DFT results

1. Li4GeO4 [P-1], -1% isotropic strain within the (001) plane: PET-OMat-S (machine-learned potential) strain-induced change in total energy 0.932 meV atom⁻¹, direction-averaged in-plane stress σip (positive for tension) -1.480 GPa